First-principles data

Within LAK on r²SCAN geometries, an O atom (of a hydroxyl; neighbours In at 2.18 Å (which has 5 O), In at 2.19 Å (5 O), In at 2.29 Å (7 O); H at 1.001 Å; 1.0 Å from the defect) at interstitial H (charge +1; as a hydroxyl; nearest metals In at 2.5 Å, In at 2.5 Å, In at 2.7 Å, In at 2.8 Å and In at 2.9 Å) in a-In2O3 (remark: such values missed their lab check; a learned potential made the glass) is found to have an oxygen-17 quadrupolar coupling C_Q of -5.02 MHz and an electric-field-gradient (EFG) asymmetry η of 0.12. Within r²SCAN ΔSCF, the O atom (of those within 4 Å) whose 1s level changes most at an O vacancy (charge +2) in amorphous ternary oxide containing indium and zinc in a mole ratio of 1 to 5 (remark: not checked against measurements; a learned potential made the glass; some sites include a lasting rearrangement of the glass) is found to have a site-to-site variation (1σ) in the O 1s core-level shift across 8 sites of 0.51 eV. ScRu3C (space group Pm-3m) (r2SCAN structure) was studied in PBEsol + Boltzmann transport with a constant relaxation time (remark: the same calculation in r2SCAN missed its lab check on Hall coefficients for a constant mean free path), where its ordinary Hall effect (OHE) coefficient at 295 K (weak field, negative for electrons) equals 2.72 ×10⁻¹⁰ m³/C. the gas-phase reaction [Lu(OMe)3]2 → 2 Lu(OMe)3 was studied in a collision-limit estimate on PBE0-D3(BJ) (remark: not checked against measurements), where its log₁₀ of the upper-bound high-pressure-limit rate coefficient in s⁻¹ at 200 °C equals -8.7, its log₁₀ of the upper-bound high-pressure-limit rate coefficient in s⁻¹ at 300 °C equals -3.4 and its log₁₀ of the upper-bound high-pressure-limit rate coefficient in s⁻¹ at 400 °C equals 0.4. Within HSE06 on r²SCAN geometries, an In atom (neighbours O at 2.06, 2.10, 2.12, 2.27 and 2.42 Å; nearest metal In at 3.24 Å; 2.0 Å from the defect) at an O vacancy (charge +1; the missing O was bonded to 3 In; nearest metals In at 1.9 Å, In at 2.0 Å, In at 2.1 Å, In at 3.5 Å and In at 3.8 Å) in amorphous ternary oxide containing indium and zinc in a mole ratio of 5 to 1 (remark: not checked against measurements; a learned potential made the glass; it may ionize in a larger cell; this method's Ga and In couplings were 30 to 70% too small in two measured radicals; the isotropic part lacks core polarization; this form is never the stable one in HSE06) is found to have a ¹¹⁵In hyperfine tensor average (Axx + Ayy + Azz)/3 of 1024 MHz, a ¹¹⁵In hyperfine coupling tensor principal component (smallest in magnitude) of 989 MHz, a principal hyperfine parameter Aii of ¹¹⁵In (second largest in magnitude) of 993 MHz and a ¹¹⁵In A-tensor principal value (largest by absolute value) of 1089 MHz. Within harmonic transition-state theory on rev-vdW-DF2, the surface dissociation step CHNH* + * → CNH* + H* on Ni/Si-terminated NiSi(111) (remark: this method missed its lab check on barriers) is found to have a log10(kf/s⁻¹) at 200 °C of -1.8, a log10(kf/s⁻¹) at 300 °C of 0.9, a log10(kf/s⁻¹) at 400 °C of 2.8 and a log10 of the backward rate constant in site⁻¹ s⁻¹ at 300 °C and unit coverages of 3.0. a free-standing (101) film of 6 cation layers cut from tetragonal (P42/nmc) HfO2 (indexed on a 3.6 × 3.6 × 5.2 Å cell, bare, doped with 2 N for O and 1 O vacancy per 45 Å² cell, dopants in the outermost cation layer) was studied in r²SCAN+rVV10 (remark: not checked against measurements; the doped film is only metastable), where its mean number of cations bound to N equals 3.5, its average N bond length equals 2.120 Å, its ⟨q_Bader⟩ of N equals -1.68 e, its shortest distance from O vacancy to N equals 3.31 Å, its min. N–N pair distance equals 2.75 Å and its average bond vector change in regions remote from the dopants equals 0.01 Å. Nd-substituted wurtzite AlN (25% cation-site substitution) (relaxed lattice parameters and positions (zero stress), one Al36Nd12N48 SQS, no configurational averaging) was studied in HSE06, where its clamped static relative permittivity perpendicular to the c axis equals 11.16 and its static k value along c at fixed strain equals 13.37. the gas-phase reaction Al(dmap)Cl2 → Al(CH3)Cl2 + CH3N(CH3)CH2CHO (dmap: 1-dimethylamino-2-propoxide) was studied in rev-vdW-DF2//PBE0-D3(BJ) (remark: the same calculation in ωB97M-V missed its lab check on main-group barriers; the saddle lies below the separated products), where its transition-state enthalpy relative to reactants at 298 K, one step equals 260.2 kJ/mol. wurtzite AlN with Ca on 8.33% of the cation sites and Zr on 8.33% of the cation sites ((0001) film at -2% biaxial strain, one quasi-random Al40Ca4Zr4N48 cell) was studied in HSE06 on r²SCAN+rVV10 geometries (remark: this method missed its lab check), where its computed band gap (counting any defect levels) equals 3.44 eV. amorphous indium gallium zinc oxide (In:Ga:Zn = 1:3:2 in atomic ratio) with interstitial oxygen (total charge -1, r(O–Ga) = 1.92 Å, r(O–Zn) = 2.07 Å and 2.43 Å) was studied in r2SCAN (remark: a learned potential made the glass), where its Bader effective charge of that O equals -0.93 e. Within r2SCAN, InP (F-43m) at 6.25% Ge occupancy of the P site (1.2×10²¹ Ge atoms per cm³) (ordered neutral dopants, r2SCAN+rVV10 lattice parameters of the pristine host, spin-orbit coupling neglected) (remark: not checked against measurements) is found to have a Fermi level depth below the valence band maximum (undoped host, rigid-band approximation, same hole concentration) of 0.273 eV and an electronic density of states at EF from the undoped band structure, held rigid with the same number of valence band holes of 7.1e+21 per eV per cm³.